We ran r2SCAN on intergranular diffusion of Ni along the Σ9 (221)[1-10] symmetric tilt boundary in fcc Al (remark: this method missed its lab check) and found that its activation energy for migration of the Ni–vacancy pair on Al sites along [1-10] is 0.73 eV, its activation energy for migration of the Ni–vacancy pair on Al sites along [11-4] is 0.87 eV, its nickel interstitial or interstitialcy migration barrier in the [1-10] direction is 0.74 eV and its nickel interstitial or interstitialcy migration barrier in the [11-4] direction is 1.53 eV.